With RPBE-D3//r2SCAN+rVV10, we obtain for 2,2,6,6-tetramethyl-3,5-heptanedione (enol) adsorbed on bare Cu2O(111) (coverage 0.81 per nm², reacted: split into C11H19O2 (on Cu) and H (on O), 1 O-H bond opened) (remark: other products may be lower) a reactive adsorption energy from the gas (negative if exothermic) of -1.65 eV.

Calculations on H⁺ dissociation from C$_6$H$_{19}$N$_4$⁺ (the conjugate acid of C$_6$H$_{18}$N$_4$) in aqueous medium (ligand, in any protonation state: triethylenetetramine) with ωB97M-V/SMD//B3LYP-D4 with no outer waters and a literature proton hydration energy (remark: this method missed its lab check; the method's mean absolute error on like measurements is 3.0 log units) yield a pKa at 25 °C of 9.0 and a standard Gibbs energy of reaction at 25 °C of 51.6 kJ/mol.

With PBEsol at r2SCAN's lattice, we obtain for B on Si's site next to interstitial H in 4H-SiC (P63mc) (4H polytype, charge 0, C3v symmetry) a bond length H-C (at the defect, 96-site cell, one k-point) of 1.104 Å and a bond length B-H (at the defect, 96-site cell, one k-point) of 1.543 Å.

Calculations on BH2F adsorbed on W(110) with optB88-vdW//rev-vdW-DF2 (remark: the same calculation in rev-vdW-DF2 missed its lab check on binding energies) yield a harmonic free energy of adsorption at 10 Pa (200 °C) of -0.84 eV, a harmonic free energy of adsorption at 10 Pa (300 °C) of -0.58 eV and a harmonic free energy of adsorption at 10 Pa (400 °C) of -0.33 eV.

With r2SCAN-D4//ωB97X-D3(BJ), we obtain for the gas-phase dissociative ionization e⁻ + P(OMe)2 → P(OMe)⁺ + OCH3 + 2 e⁻ (remark: not checked against measurements) a thermochemical threshold energy at 0 K of 11.43 eV.

With rev-vdW-DF2//r2SCAN+rVV10, we obtain for the etch step (*Si)GeH3 + HF(g) + H2O(g) → *SiH + GeH3F(g) + H2O(g) (HF breaking the last Ge-Si back bond, with H2O as the proton's relay) on H/Si(111) at a coverage of one H on every top-layer Si atom (computational cell spanning 1.15 nm² in the surface plane) (remark: not checked against measurements) a co-adsorption energy of both molecules before reaction (negative if bound) of -0.68 eV, a reaction energy (from the separated reactants to the separated products) of 0.02 eV, a reaction energy (from the separated reactants to the adsorbed products, before desorption) of -0.44 eV and a desorption energy of both gaseous products of 0.46 eV.

With r2SCAN+rVV10//rev-vdW-DF2, we obtain for solid Co(C5H5)2 (molecular crystal, space group P21/c, 2 formula units per primitive cell, hypothetical packing copied from the Fe analogue) (remark: the same calculation in rev-vdW-DF2 missed its lab check on differences between like compounds) a static sublimation energy (no vibrations) of 87.1 kJ/mol and a sublimation enthalpy at 298 K of 81.6 kJ/mol.

Calculations on the Al interstitial in ceria (ceric oxide) (Fm$\bar{3}$m) with HSE06 (remark: this charge state isn't settled) yield a distance from the Al atom to its nearest neighbour, O (charge +3) of 1.79 Å and a distance from the Al atom to its nearest neighbour, O (charge +2) of 1.79 Å.